formula & space group & system & functional & remark & result \\
\hline
polar orthorhombic (Pca2_1) Hf0.5Zr0.5O2, Sr on 3.12% of cation sites, compensating O vacancies on 1.56% of O sites, uncompensated O vacancies on 1.56% of O sites & - & stress-free, Zr16Hf15SrO62 SQS supercell, one configuration & r2SCAN+rVV10 & not checked against measurements & Hill average of the bulk modulus, KH 212 GPa; isotropic aggregate shear modulus, (GV + GR)/2 104 GPa \\
the aqueous oxidation of the Si-Si bond of Si(SiH3)3-SiH3 (a cluster model of silicon) by H2O2 with HCl & - & 3 further explicit waters, etchant at 1 mol/L, its parts already together, one-step oxidation & ωB97M-V/SMD//B3LYP-D4 & this method missed its lab check & electronic energy of the reactant complex relative to the isolated reactants -28.2 kJ/mol; electronic energy of the transition state relative to the separated reactants (2 Si-O bonds form, Si-Si breaks, O-O breaks and 2 H transfers) 73.8 kJ/mol; Eel(product complex) − Eel(separated reactants) -506.6 kJ/mol \\
(2×1)-reconstructed Ge(100) surface with each dimer atom capped by a single H & - & etch step (*Ge)GeI3 → *GeI + GeI2(g) (GeI2 leaving; once the site has reacted with 2 HI), simulation cell of 1.28 nm² & HSE06-D3(BJ)//r2SCAN+rVV10 & r2SCAN+rVV10 missed its lab check on barriers; may include the relief of strain in an etched pit & backward activation energy Ea,b (adsorbed products as reference) 0.25 eV \\
bilayer of GaSe-type Ga2SSe (S-Ga-Ga-Se from the bottom) on ZrS2 in AbC BaaB stacking & - & stacking notation starts at the bottom, capitals mark anions, common in-plane lattice imposed on the layers & HSE06 on r2SCAN+rVV10 geometries & not checked against measurements & valence band edge vs. the vacuum level above the top surface (at 0.17 of the way along Γ→K) -6.352 eV; contribution of layer 1 from the bottom to the valence band maximum 10 %; contribution of layer 2 from the bottom to the valence band maximum 90 %; conduction band edge at M with respect to the vacuum level above the slab -4.925 eV; proportion of the conduction-band-edge state localised in layer 1 from the bottom 99 %; proportion of the conduction-band-edge state localised in layer 2 from the bottom 1 % \\
protonolysis reaction Mo(OH)2Cl2(g) + H2O(g) → Mo(OH)3Cl(g) + HCl(g) & - & - & PBE0-D3(BJ)//ωB97X-D3(BJ) & the same calculation in ωB97M-V missed its lab check on transition metals' reaction enthalpies & ΔrH(298 K) 30.8 kJ/mol \\
gaseous Rh(EtCp)2 & - & name: bis(ethylcyclopentadienyl)rhodium & binary-encounter-Bethe (BEB) theory on G0W0 levels//ωB97X-D3(BJ) & not checked against measurements & 50 eV total electron ionisation (EI) cross-section 43.1 Å²; 70 eV total electron ionisation (EI) cross-section 45.0 Å²; 100 eV total electron ionisation (EI) cross-section 43.4 Å²; 200 eV total electron ionisation (EI) cross-section 34.1 Å²; 500 eV total electron ionisation (EI) cross-section 19.9 Å²; 1000 eV total electron ionisation (EI) cross-section 12.0 Å² \\
the reactant complex of the gas-phase protolysis Al(OH)2F + H2O → Al(OH)3 + HF & - & singlet & ωB97M-V//ωB97X-D3(BJ) & not checked against measurements & relative enthalpy at 298 K (vs. separated reactants) -99.8 kJ/mol \\
InAs(110) (clean surface) & - & Ti atom (in Cl3Ti; bonded to 3 Cl, and to As of the surface) of the adsorbed product of the step TiCl4 → TiCl3* + Cl*, at a coverage of 0.64/nm² & r2SCAN on r2SCAN+rVV10 geometries & the product may have lower forms & ground-state partial charge on Ti from Bader analysis 1.80 e \\
bare Ir(111) & - & O atom (bonded to 3 Ir of the surface) of the adsorbed product of the step RuO4 → RuO3* + O*, coverage 0.98 per nm² & RPBE ΔSCF on r2SCAN+rVV10 geometries & its lab check passed, but had no case like this; the product may have lower forms & binding energy of the O 1s photoemission line (zero at the Fermi level, calibrated using one measured line) 530.23 eV \\
bilayer of GaSe-type Ga2SSe (S-Ga-Ga-Se from the bottom) on GaSe in AbbA BccB stacking & - & stacking notation starts at the bottom, capitals mark anions, common in-plane lattice imposed on the layers & DFT (LDA) & not checked against measurements & vacuum-aligned VBM (upper-side vacuum) -5.574 eV; conduction band minimum relative to the top vacuum level -3.970 eV \\
elementary step Mo((CH3)3CN)2Cl2* → Mo(CH3C(CH2)(CH3)N)((CH3)3CN)Cl2* + H* on an O-precovered (11.4 nm⁻²) Mo(110) slab & - & in-plane cell area 1.75 nm² & harmonic transition-state theory on r2SCAN+rVV10//rev-vdW-DF2 & the same calculation in rev-vdW-DF2 missed its lab check on clean surfaces' barriers; the layer rearranges into a higher form than its reference, and a lower one may exist; it may split as it lands; the layer has a lower arrangement that the search missed; the barrier may be too high, as the path starts above the reactants' lowest state; may be too fast, as any rise to the separated fragments isn't counted & log10 kf(200 °C) in s⁻¹ -3.2; log10 kf(300 °C) in s⁻¹ -0.3; log10 kf(400 °C) in s⁻¹ 1.8 \\
MgF2(110) & - & ligand transfer F* + Al(C2H5)3 → C2H5* + AlF(C2H5)2, which hands C2H5 to a top Mg atom (originally bonded to 5 F), 1.58 nm² cell & r2SCAN+rVV10 & this method missed its lab check on barriers; a higher saddle may lie on the way; a lower path may exist & activation barrier relative to the adsorbed state 1.33 eV; energy of the transition state relative to the isolated reactants -0.59 eV; transition-state energy relative to the adsorbed products 0.57 eV; overall activation barrier including product desorption (maximum energy increase from any state to a subsequent one) 3.59 eV \\
hydroxylated α-cristobalite SiO2(101) with 4.9 single silanols per nm² & - & etch step (*O)3Si(OH) + HF(g) + HF(g) → (*O)3SiF + HF(g) + H2O(g) (HF replacing OH, with a second HF as the proton's relay), surface area of 1.63 nm² per cell & transition-state theory on HSE06-D3(BJ)//r2SCAN+rVV10 & r2SCAN+rVV10 missed its lab check on barriers & base-10 logarithm of the forward rate constant in s⁻¹ at 25 °C, with the adsorbed state as the initial state -5.8; base-10 logarithm of the forward rate constant in s⁻¹ at 250 °C, with the adsorbed state as the initial state 1.7; base-10 logarithm of the forward rate constant in s⁻¹ at 600 °C, with the adsorbed state as the initial state 5.6 \\
Ni/Ru(10-10) (single adatom) & - & - & transition-state theory on RPBE with PBEsol's prefactor & the same calculation in r2SCAN+rVV10 missed its lab check on barriers; the program warned about an electronic state; the slab's magnetism may be an artefact & per-path rate constant for hopping in the direction with the second-lowest barrier at 25 °C 0.00094 s⁻¹; per-path rate constant for hopping in the direction with the second-lowest barrier at 100 °C 1.2 s⁻¹; per-path rate constant for hopping in the direction with the second-lowest barrier at 250 °C 3900 s⁻¹; per-path rate constant for hopping in the direction with the second-lowest barrier at 400 °C 360000 s⁻¹ \\
V_O with added N near the a-SiO2/a-InGaZnO4 interface & - & 6.3 Å into the a-InGaZnO4 from interface 2 & hybrid DFT (HSE06) & one site in one model; its depth differs with its charge; this method missed its lab check & isotropic N-14 hyperfine coupling constant of the atom with the largest spin density, charge state +4 36.9 MHz \\
adsorbate-free rutile-type TiO2(110) & - & ordered monolayer of the amine C4H11N (R-NH2 → RNH2*, R = butyl), molecular coverage 2.61 nm⁻², 1 per periodic cell & BEEF-vdW on rev-vdW-DF2 geometries & this kind of calculation missed its lab check; sensitive to the slab's thickness; such changes were mostly too negative & ΔWF upon coating (vacuum-level offset, band bending not included) -1.95 eV \\
reaction Si2H6* + Cl* → SiH3SiH2* + HCl* on Si-terminated IrSi(011) (axes b < a < c) precovered with 8.9 Cl per nm² & - & in-plane cell area 1.57 nm² & RPBE//rev-vdW-DF2 & not checked against measurements & reaction energy at infinite separation of the adsorbed species -0.50 eV \\
α-Al2O3 & R-3c & pair made of an O vacancy defect and Zn substituting for Al, charge 0, spin 1/2, about C1 symmetry, nucleus: Al with 5 O at 1.80 to 1.96 Å, 3.33 Å from the atom with the most spin & hybrid DFT (HSE06) & the isotropic part lacks core polarization & ²⁷Al isotropic hyperfine coupling constant 30.9 MHz; b(²⁷Al) = (A∥ − A_iso)/2 5.99 MHz \\
reaction Ni(acac)2* → Ni(acac)* + acac* on Al/Ni-terminated NiAl(110) precovered with 11.0 H per nm² & - & 1.64 nm² cell, acac: acetylacetonate & rev-vdW-DF2 & the saddle has no imaginary mode on a rigid slab; DFT didn't follow the whole path; the saddle is mainly another motion than the bond's breaking & d(Ni–O) at the transition state for the bond being cleaved 1.99 Å; q_ads(TS), net Bader charge -1.47 e; ZPE correction to Ea,fwd -0.04 eV \\
AlN (P63mc) with Te on 6.25% of the N sites (3.0×10²¹ cm⁻³) & - & periodic array of neutral dopants, at the undoped r2SCAN lattice, no spin-orbit coupling & LAK on r2SCAN geometries & not checked against measurements; the structure may be peculiar to so small a cell & total magnetic moment per dopant 1 Bohr magnetons; spin magnetic moment at the Te site 0.00 Bohr magnetons; magnetic moment on the ligands of Te 0.24 Bohr magnetons \\
adsorbate-free rutile-type SnO2(110) & - & ordered monolayer of the phosphonic acid C11H25O4P (R-PO(OH)2 → RPO3H* + H*, R = 11-hydroxyundecyl, H* on a surface anion), molecular coverage 4.66 nm⁻², 2 per periodic cell & rev-vdW-DF2 & this kind of calculation missed its lab check; sensitive to the slab's thickness; not every molecule is bonded to the surface; a proton has passed between the heads, so the equation gives their average form & d_SAM (top uncoated-surface atom to top adsorbate atom, excl. H) 15.0 Å \\
isolated Sc atom on substrate-free 1H-MoTe2 single layer with a through-thickness Te divacancy, one Te atom missing from each face at the same lateral site & - & - & RPBE on r2SCAN+rVV10 geometries & not checked against measurements; a trap on the path costs more to leave; leaving the opening costs more & energy barrier for passing through the monolayer from the landing site 0.89 eV \\
Al1 Nb3 & Pm-3n & free-standing (100) slab, 0.98 nm thick,, 7 atomic planes, Al/Nb termination top and bottom, 300 K, I ∥ less conductive in-plane <100> axis & RPBE on rescaled r2SCAN geometries & not checked against measurements; functionals differ widely on its moments & Sharvin conductance per width GSh/W at a Fermi-level offset of -0.2 eV 6.00 G₀/nm; Sharvin conductance per width GSh/W at a Fermi-level offset of -0.1 eV 6.03 G₀/nm; Sharvin conductance per width GSh/W at a Fermi-level offset of +0.1 eV 4.77 G₀/nm; Sharvin conductance per width GSh/W at a Fermi-level offset of +0.2 eV 4.73 G₀/nm \\
bilayer of HfSSe (Se-Hf-S from the bottom) on HfSSe (S-Hf-Se from the bottom) in AbC BcA stacking & - & sites labeled bottom to top, uppercase for anions and lowercase for cations & HSE06 on r2SCAN+rVV10 geometries & not checked against measurements & calculated electronic band gap 1.43 eV \\